Calculations on EuAg5 (space group P6/mmm) with DFT-r2SCAN yield a K_0 of 74 GPa.

Calculations on thortveitite (Sc2Si2O7) (space group C2/m) with DFT-r2SCAN yield a K_0 of 173 GPa.

Calculations on Ag2Se (space group No. 62) with r²SCAN+rVV10 yield a K_0 of 74 GPa.

Calculations on LiAuSe (space group Fddd) with r²SCAN+rVV10 yield a K_0 of 38 GPa.